[scalar-relativistic r²SCAN] free pair of neutral palladium and barium atoms, lowest state found, head-on (180° c.m. scattering), c.m. energies (remark: not checked against measurements): closest-approach distance at 1000 eV = 0.724 Å, closest-approach distance at 3000 eV = 0.524 Å
[scalar-relativistic Hartree-Fock] free pair of neutral molybdenum and rhenium atoms, lowest state found, head-on (180° c.m. scattering), c.m. energies (remark: not checked against measurements): closest-approach distance at 300 eV = 0.945 Å, closest-approach distance at 1000 eV = 0.715 Å, closest-approach distance at 3000 eV = 0.526 Å
[scalar-relativistic Hartree-Fock] free pair of neutral nitrogen and palladium atoms, lowest state found, head-on (180° c.m. scattering), c.m. energies (remark: not checked against measurements): closest-approach distance at 3000 eV = 0.2793 Å
[scalar-relativistic r²SCAN] free pair of neutral beryllium and yttrium atoms, lowest state found, head-on (180° c.m. scattering), c.m. energies (remark: not checked against measurements): closest-approach distance at 1000 eV = 0.3469 Å, closest-approach distance at 3000 eV = 0.2035 Å
[scalar-relativistic MP2] free pair of neutral carbon and mercury atoms, lowest state found, head-on (180° c.m. scattering), c.m. energies (remark: not checked against measurements): closest-approach distance at 1000 eV = 0.4574 Å, closest-approach distance at 3000 eV = 0.3031 Å
[scalar-relativistic PBE0] free pair of neutral helium and iron atoms, lowest state found, head-on (180° c.m. scattering), c.m. energies (remark: not checked against measurements): closest-approach distance at 1 eV = 1.690 Å, closest-approach distance at 3 eV = 1.298 Å, closest-approach distance at 10 eV = 0.994 Å, closest-approach distance at 30 eV = 0.765 Å, closest-approach distance at 100 eV = 0.532 Å, closest-approach distance at 300 eV = 0.3631 Å
[scalar-relativistic MP2] free pair of neutral antimony and tantalum atoms, lowest state found, head-on (180° c.m. scattering), c.m. energies (remark: not checked against measurements; lacks spin-orbit coupling, which matters here): closest-approach distance at 1 eV = 1.973 Å, closest-approach distance at 3 eV = 1.906 Å, closest-approach distance at 10 eV = 1.754 Å, closest-approach distance at 30 eV = 1.532 Å, closest-approach distance at 100 eV = 1.247 Å
[scalar-relativistic Hartree-Fock] free pair of neutral krypton and xenon atoms, lowest state found, head-on (180° c.m. scattering), c.m. energies (remark: the same calculation in r2SCAN missed its lab check on noble gases' repulsion below 80 eV): closest-approach distance at 1000 eV = 0.699 Å, closest-approach distance at 3000 eV = 0.4883 Å
[scalar-relativistic Hartree-Fock] free pair of neutral molybdenum and tellurium atoms, lowest state found, head-on (180° c.m. scattering), c.m. energies (remark: not checked against measurements): closest-approach distance at 1 eV = 2.221 Å, closest-approach distance at 3 eV = 2.076 Å, closest-approach distance at 10 eV = 1.835 Å, closest-approach distance at 30 eV = 1.567 Å, closest-approach distance at 100 eV = 1.253 Å, closest-approach distance at 300 eV = 0.969 Å
[scalar-relativistic MP2] free pair of neutral silver and tantalum atoms, lowest state found, head-on (180° c.m. scattering), c.m. energies (remark: not checked against measurements): closest-approach distance at 300 eV = 0.955 Å, closest-approach distance at 1000 eV = 0.725 Å, closest-approach distance at 3000 eV = 0.534 Å
[scalar-relativistic LDA] free pair of neutral nitrogen and zinc atoms, lowest state found, head-on (180° c.m. scattering), c.m. energies (remark: not checked against measurements): closest-approach distance at 1 eV = 1.452 Å, closest-approach distance at 3 eV = 1.350 Å, closest-approach distance at 10 eV = 1.182 Å, closest-approach distance at 30 eV = 0.985 Å, closest-approach distance at 100 eV = 0.744 Å, closest-approach distance at 300 eV = 0.550 Å
[scalar-relativistic LDA] an isolated pair of neutral Co and Sr atoms, lowest electronic state found, head-on collision, by centre-of-mass energy (remark: not checked against measurements): closest-approach distance at 1 eV = 1.617 Å, closest-approach distance at 3 eV = 1.540 Å, closest-approach distance at 10 eV = 1.401 Å, closest-approach distance at 30 eV = 1.224 Å, closest-approach distance at 100 eV = 0.997 Å, closest-approach distance at 300 eV = 0.796 Å
[scalar-relativistic CCSD(T)] free pair of neutral beryllium and gold atoms, lowest state found, head-on (180° c.m. scattering), c.m. energies (remark: not checked against measurements): closest-approach distance at 1000 eV = 0.3972 Å, closest-approach distance at 3000 eV = 0.254 Å
[scalar-relativistic ωB97M-V] an isolated pair of neutral Ni and Sr atoms, lowest electronic state found, head-on collision, by centre-of-mass energy (remark: not checked against measurements): closest-approach distance at 1000 eV = 0.593 Å, closest-approach distance at 3000 eV = 0.4121 Å
[scalar-relativistic PBE0] free pair of neutral yttrium and gold atoms, lowest state found, head-on (180° c.m. scattering), c.m. energies (remark: not checked against measurements): closest-approach distance at 1 eV = 1.969 Å, closest-approach distance at 3 eV = 1.880 Å, closest-approach distance at 10 eV = 1.695 Å, closest-approach distance at 30 eV = 1.467 Å, closest-approach distance at 100 eV = 1.198 Å, closest-approach distance at 300 eV = 0.962 Å
[scalar-relativistic MP2] free pair of neutral palladium and cadmium atoms, lowest state found, head-on (180° c.m. scattering), c.m. energies (remark: not checked against measurements): closest-approach distance at 1 eV = 2.020 Å, closest-approach distance at 3 eV = 1.902 Å, closest-approach distance at 10 eV = 1.707 Å, closest-approach distance at 30 eV = 1.484 Å, closest-approach distance at 100 eV = 1.210 Å, closest-approach distance at 300 eV = 0.952 Å